Computed values

When the (111) face of CaF2-type platinum dialuminide (10.2 Å thick) is calculated with revPBE, the workfunction is 4.0 eV.
We ran PBE+D3(BJ) on a nanosheet of CaH₂O₂ (space group P3̄m1, #164) (N = 2 layers) and found that its E_vac − E_VBM is 4.8 eV.